Simulation summary

antiparallel bilayer of boron phosphide on MoS2 in AbA Ba stacking, atomic planes listed from the bottom, A/B/C for anions, layers strained to share one in-plane unit cell by DFT-LDA (remark: not checked against measurements) → interlayer spacing between the facing atomic planes 3.366 Å, electrostatic potential step (vacuum above minus below) 168.4 mV, interlayer shear mode of rigid layers 12.3 cm-1, interlayer breathing mode of rigid layers 52.7 cm-1